formula	space group	theory	formation energy [eV atom⁻¹]
ScGaO3	I-4m2	r²SCAN	-2.89
SnSb4As3	R3m	r²SCAN	0.00
CsSn3SiB7N7F11	P1	HSE06	-2.05
MgTi2N3	Immm	PBEsol	-1.61
Lu3Sc2Al3O12 garnet	-	r²SCAN	-3.67
Ba3Sc2IrO9	P-3m1	r²SCAN	-2.84
TiC4	R-3m	r²SCAN	0.35
TiSn3O6	R3	r²SCAN	-2.05